First-principles data

Ni3Ag6In2 (space group C2/m); PET-OMat-S (machine-learned potential); heat of formation 0.1 eV atom⁻¹